Computed values

## scandium aluminate (ScAlO<sub>3</sub>) (space group P2<sub>1</sub>/m)
HSE12s results
calculated smallest direct gap: 7.382 eV